First-principles data

Crystal & Symmetry & Case & Functional & Remark & Result & measured \\
\hline
triclinic Ag$_{2}$SnSiTe$_{4}$ & P1, No. 1 & - & r2SCANh & - & theoretical smallest direct gap 0.859 eV & - \\
hexagonal LiICl$_{2}$ & P6$_{3}$/mmc, No. 194 & under 1 GPa & DFT-r2SCAN & - & volume 25.8 Å³/atom & - \\
1T-titanium(IV) selenide & - & -0.75% uniaxial strain parallel to [1$\bar{1}$00] & r2SCAN+D3(BJ) & - & mean transverse strain 0.178 % & - \\
VReFe4 & F-43m & +2% biaxial strain in the (001) plane & PBEsol+DMFT & - & largest lasting moment of a d shell in the paramagnet 0.693 μB; largest instantaneous moment of a d shell 1.911 μB; mass enhancement of the quasiparticles 1.801 & - \\
orthorhombic TiCo$_{3}$Al$_{5}$ & Imm2, No. 44 & constrained to the TiPt$_{3}$Al$_{5}$ lattice & DFT-r2SCAN & - & mean distance to the nearest neighbour 2.518 Å; mean distance from the Co site to its 8 nearest neighbours 2.572 Å & - \\
tetragonal BaZn$_{2}$Bi$_{2}$ & I4/mmm, No. 139 & +1% uniaxial strain parallel to [110] & DFT-r2SCAN & - & density of states within about 0.2 eV of the Fermi level 0.235 states/eV per atom & - \\
TaSn2Pt2Se10 & P-3m1 & +1.6% uniaxial strain along [1-100] & HSE06+D3(BJ) & - & volume 21.8 Å³/atom & - \\
cubic TaCoSi & F$\bar{4}$3m, No. 216 & - & DFT-PBEsol & doubtful & hole mass (harmonic mean over directions) 0.673 m_e & - \\
TaZr2C & Cmmm & - & DFT-r2SCAN & - & density of states within about 0.2 eV of the Fermi level 0.524 states/eV per atom; mean Fermi velocity 3.863 10⁵ m/s & - \\
rhombohedral ScNiPd$_{3}$In & R3m, No. 160 & - & DFT-r2SCAN & doubtful: it includes the strain energy of another functional's geometry & formation energy -0.54 eV/atom & - \\
cubic Mn$_{3}$Ge & Pm$\bar{3}$m, No. 221 & -3% uniaxial strain parallel to [001] & PBEsol+SOC & - & theoretical band gap 0.00 eV & unstrained Mn3Ge (phase not stated): band gap 0 eV (a metal, no gap) \\
monoclinic AcLaTl$_{2}$Te$_{3}$Se & C2/m, No. 12 & (001) in-plane biaxial strain of -0.5% & DFT-PBEsol & - & hole mass (harmonic mean over directions) 0.267 m_e; energy relative to the unstrained cell 0.259 meV/atom; mean in-plane stress, positive in tension -0.232 GPa & - \\
Sr4Al5Si & Amm2 & - & DFT-r2SCAN & - & volume 29.4 Å³/atom & - \\
orthorhombic monostrontium ruthenate & - & - & PBEsol+DMFT & - & largest lasting moment of a d shell in the paramagnet 1.207 μB; largest instantaneous moment of a d shell 1.855 μB; mass enhancement of the quasiparticles 2.560 & - \\
tetragonal VAsO$_{5}$ (vanadium(V) oxide arsenate) & P4/nmm, No. 129 & - & SevenNet-0+D3(BJ) (machine-learned potential) & without LO-TO splitting & highest zone-center phonon 1000 cm-1 & - \\
tetragonal Mg$_{5}$Se$_{4}$Te & I4/mmm, No. 139 & - & DFT-r2SCAN & doubtful & hole mass (harmonic mean over directions) 0.410 m_e & - \\